Simulation summary

Calculations on In2Al3N5 [R3m] with r2SCANh+SOC yield a calculated minimum vertical band gap of 2.035 eV.
Calculations on F$_3$KLi$_2$ [Immm] with MS1 yield a calculated minimum vertical band gap of 8.089 eV.